DFT results

HSE gives wolframite-type gallium tantalate (space group P2/c) (-2.4% isotropic strain within the (001) plane) a mean atomic volume of 10 A^3/atom.
rev-vdW-DF2 gives K5ClI4 (space group Immm) a calculated min. direct gap of 3.757 eV.
GGA-PBEsol predicts that Ga3Al3P2As4 (space group P3m1) has a lowest q = 0 optical phonon frequency ν_opt (minus sign if imaginary) of 39.30 cm⁻¹.
PET-OMat-S+D3(BJ) (machine-learned potential) predicts that Li2ZnSc2Se4S (space group Cm) has a formation energy from the elements of -1.3 eV/atom.
GGA-PBEsol predicts that Pt2Rh (space group I4/mmm) has a DOS near E_F (about ±0.2 eV) of 1.880 states/eV per atom, an average band velocity magnitude at E_F of 3.707 10⁵ m/s, a ħω_p (directional average) of 8.281 eV, a Drude ħω_p (ab-plane component) of 8.340 eV, a c-axis unscreened plasma energy of 8.161 eV and a direction-averaged ρλ of 3.401 10⁻¹⁶ Ω m².
PET-OMat-S+D3(BJ) (machine-learned potential) predicts that LiCd2AlS4 (space group I-42m) has a formation energy from the elements of -1.0 eV/atom.
PET-OMAD-S+D3(BJ) (machine-learned potential) predicts that HfZrSe10 (space group Amm2) has a mean atomic volume of 23 A^3/atom.
GGA-PBEsol gives Mn6FeCoNi4 (space group I4/mmm) a magnetic moment of 2.0 Bohr magnetons per atom.
r²SCANh predicts that K5H4Cl (space group Immm) has a calculated E_g of 4.7 eV.
WC predicts that Li2ZrP2 (space group P-3m1) (remark: without LO-TO splitting) has a highest optical phonon frequency at Γ of 442 cm⁻¹.
MACE-MPA-0 (machine-learned potential) gives ordered Al0.5Ga1.5NP (space group P3m1) a C44 of 35.18 GPa, a Voigt-Reuss-Hill Poisson ratio ν_VRH of 0.292, a Vickers hardness (empirical model) of 6.063 GPa, a polycrystalline longitudinal elastic wave velocity v_l of 5.725 km s⁻¹, a polycrystalline shear wave velocity of 3.102 km s⁻¹ and a θ_D from the mean sound velocity of 407.1 K.
r²SCAN predicts that Nb2WVC4 (space group P3m1) (remark: doubtful) has a resistivity ρ at 300 K of 106 μΩ cm.
HSE gives SnGe8C3 (space group Pmm2) a formation energy from the elements of 0.8 eV/atom.
r²SCAN gives BaNb2O6 (barium metaniobate) (space group Pbam) a lowest q = 0 optical phonon frequency ν_opt (minus sign if imaginary) of 26.50 cm⁻¹.
rVV10 predicts that GeS2 (germanium(IV) sulfide) (space group P63mc) has a lowest q = 0 optical phonon frequency ν_opt (minus sign if imaginary) of 30.94 cm⁻¹.
mBEEF gives Au2Sb (space group P63/mmc) (remark: doubtful: it includes the strain energy of another functional's geometry) a formation energy from the elements of -0.1 eV/atom.
OFR2 predicts that ScAuAg (space group I4mm) (ε_[110] = +2%, uniaxial) has a mean atomic volume of 18 A^3/atom.
vdW-DF3-opt2 predicts that ZrNbV4 (space group F-43m) has a mean atomic volume of 15 A^3/atom.
PET-OMat-S (machine-learned potential) gives HfSi2GeO8 (space group Cmm2) a mean atomic volume of 10 A^3/atom.
r²SCAN+rVV10 predicts that Co5NiPt3 (space group P31m) has a DOS near E_F (about ±0.4 eV) of 0.856 states/eV per atom, a spin polarization near E_F of -65.18 %, a maximum atom-resolved spin moment of 2.061 μB and a ΔH_mix relative to Ni2Pt (P-3m1) and Co2Pt (P-3m1) of -6.816 meV atom⁻¹.
GGA-PBEsol predicts that Nb2VAu9 (space group P-3m1) (remark: doubtful: two programs disagree under PBEsol) has a magnetic moment of 0.6 Bohr magnetons per atom.
HSEsol gives ordered Sc0.4In0.2Ga0.4N (space group I4mm) (with the lattice vectors of Sc2InAl2N5) a calculated min. direct gap of 1.958 eV.
EV93 gives BaGe2Br6 (space group C2/m) (remark: doubtful) a hole effective mass (harmonic mean over directions) of 1.518 m₀.
MACE-MPA-0 (machine-learned potential) gives InAl7N5P3 (space group Pm) a θ_D from the mean sound velocity of 549.3 K.
HSE gives Li2RbPSe4 (space group I-42m) a calculated E_g of 2.5 eV.
r²SCAN gives CoGe2 (cobalt digermanide) (space group Fm-3m) a lowest q = 0 optical phonon frequency ν_opt (minus sign if imaginary) of 180.5 cm⁻¹.
r²SCAN predicts that Nb4TaMo (space group P-3m1) has a ρλ along the c-axis of 5.826 10⁻¹⁶ Ω m².
r²SCAN gives ordered Cd0.75Hg0.25S0.5Te0.5 (space group P3m1) a mean atomic volume of 30 A^3/atom.
AM05 gives Hf4AuGa (space group I422) a mean atomic volume of 19 A^3/atom.
When SiC (P63mc) is measured, the band gap is 2.86 eV (α (mainly 6H), 298 K). r²SCAN+D4 gives 6H-silicon carbide (space group P63mc) a calculated E_g of 2.4 eV.
PBEsol+D3(BJ) gives PbSi2CGe2 (space group P3m1) a mean atomic volume of 20 A^3/atom.
rMS-RPBEl gives TaW4Mo (space group P-3m1) a mean atomic volume of 16 A^3/atom.